Compound  Symmetry  Functional  Volume per atom [A^3/atom]
ThNAt  P4/nmm, #129  r2SCAN+D4  28